Calculated properties

Ti3MoAl2 [P-3m1] by RPBE => adsorption energy of Cl by RPBE -2.282 eV